Simulation summary

With GGA-PBEsol, we obtain for ordered Sr₀.₅Ca₀.₅Cl₂ (No. 65) (remark: without LO-TO splitting) a highest-frequency Γ mode without LO–TO splitting of 240 1/cm.

With PET-OMAD-S (machine-learned potential), we obtain for BiZrSc (No. 139) (remark: without LO-TO splitting) a highest-frequency Γ mode without LO–TO splitting of 209 1/cm.